Compound	Space group	System	Functional	Remark	Result	experiment
BiCsSSe	R3m	-	r2SCAN+SOC	-	volume 32.6 Å³ per atom	-
Ni7AgIn4	Imm2	-	BEEF-vdW	-	density of states within about 0.4 eV of the Fermi level 0.704 states/eV per atom	-
TiSHCl	R3m	ε_biax = -0.8% in the (0001) plane	TM	-	hole mass (harmonic mean over directions) 1.021 m_e	-
tantalum gallium carbide Ta₂GaC	R3̄m	-	PBEsol+SOC	doubtful: it includes the strain energy of another functional's geometry	formation energy -0.49 eV per atom	-
sodium zinc tin selenide Na₂ZnSnSe₄	I4̄2m	-	MS-PBEl	-	formation energy -0.74 eV per atom	-
VCo₃ intermetallic	P6₃/mmc	ε_biax = +1.5% in the (0001) plane	r2SCAN meta-GGA	-	density of states within about 0.4 eV of the Fermi level 0.851 states/eV per atom; energy relative to the unstrained cell 8.819 meV/atom; mean in-plane stress, positive in tension 8.577 GPa	-
InB3N2As2	Cm	at 3 GPa	DFT (PBEsol)	-	density of states within about 0.2 eV of the Fermi level 0.213 states/eV per atom	-
SnSi₅CGe₅	P3m1	-	MS0	-	volume 20.4 Å³ per atom	-
VS	Pnma	-	DFT (PBEsol)	-	formation energy -1.05 eV per atom	VS (phase not stated): formation enthalpy = -45 kcal/mol (298 K)
hafnium molybdenum silicide Hf₄MoSi₃	I4/mcm	ε_biax = -0.8% in the (110) plane	r2SCAN meta-GGA	-	volume 17.0 Å³ per atom	-
MgGeO₃	P2₁/m	-	r2SCAN meta-GGA	-	hole mass (harmonic mean over directions) 3.126 m_e	-
Li6AsBi	P-6m2	-	PET-OMat-S+D3(BJ) (machine-learned potential)	-	formation energy -0.63 eV per atom	-
NiLaBaSbO₆	Cm	pressure: 8 GPa	r2SCAN meta-GGA	doubtful	mean electron effective mass 1.03 electron masses	-
TiTaMoIr intermetallic	F4̄3m	-	RPA@PBEsol	doubtful: it includes the strain energy of another functional's geometry	formation energy -0.62 eV per atom	-
PtGe₄S₃Te₂	I4mm	-	DFT (PBEsol)	without LO-TO splitting	highest zone-center phonon frequency 298 cm⁻¹	-
Sb2STe2	P2/m	-	HSE06+D3(BJ)	-	calculated smallest direct gap 0.541 eV	-
ordered Cd₀.₂₅Hg₀.₂₅Zn₀.₅Te	Pm	ε_biax = +1.2% in the (001) plane	r2SCAN meta-GGA	-	mean electron effective mass 0.07 electron masses	-
K4Au4SnGe	C2	-	AM05	-	calculated band gap 0.00 eV	-
vanadium manganese germanide V₃Mn₃Ge₂	Pmm2	-	DFT (PBEsol)	-	volume 12.0 Å³ per atom	-
gold indium tin antimonide Au₂In₂SnSb	R3m	-	optB86b-vdW	-	calculated band gap 0.00 eV	-
Ru₈Ga intermetallic	I4/mmm	-	HSE06 hybrid DFT	-	calculated band gap 0.00 eV	-
CrCa₂O₃Br	P4/nmm	-	r2SCAN+D3(BJ)	not the ground state	bulk modulus 59 GPa	-
CuBaSeF	P4/nmm	-	WC	-	mean electron effective mass 0.33 electron masses	-
barium nickel fluoride Ba₂NiF₆	P3̄m1	-	r2SCAN meta-GGA	-	volume 14.3 Å³ per atom	-
AlGa₄BAs₆	P3m1	lattice fixed to that of Ga₄AlBP₆	DFT (PBEsol)	-	shear modulus (Hill average) 47.37 GPa; Young's modulus (Hill average) 126.5 GPa; elastic constant C11 194.6 GPa; elastic constant C12 89.90 GPa; elastic constant C13 87.32 GPa	-
CS₂	Cmce	-2.4% biaxial (001) strain at constant perpendicular cell length	CAM-B3LYP	-	calculated smallest direct gap 6.974 eV; median energy of the optical transitions 8.479 eV	-
scandium sulfide Sc₆S	P3̄1m	-	MS2	-	density of states within about 0.2 eV of the Fermi level 1.250 states/eV per atom	-
Mn₂GeSe₄	I4̄2m	-1.6% axial strain in the [001] direction	HSE12s	-	net magnetic moment 0.00 μB per atom	-
tantalum cobalt selenide TaCoSe₅	Cmcm	+1.5% axial strain in the [100] direction	HSE06 hybrid DFT	-	density of states within about 0.4 eV of the Fermi level 0.338 states/eV per atom	-
Cu₃Ag intermetallic	Pmmn	-	DFT (PBEsol)	-	bulk modulus 150 GPa	-
ordered In₀.₇₅Ga₀.₂₅Lu	P4/mmm	-	PET-OMAD-S (machine-learned potential)	-	volume 23.2 Å³ per atom	-
MgRh₆Cu intermetallic	C2/m	-	DFT (PBEsol)	-	density of states within about 0.2 eV of the Fermi level 0.987 states/eV per atom	-